Computed values

compound & system & functional & integrated spin magnetization in the atom's Voronoi volume [electrons] \\
\hline
diamond cubic elemental silicon & substitutional chromium (Cr$_\text{Si}$), charge -1, spin 3/2, about C3v symmetry, nucleus: Si with 4 Si at 2.32 to 2.36 Å, 3.8 Å from the atom with the most spin, mean of 3 alike & r2SCAN on HSE06 geometries & 0.001 \\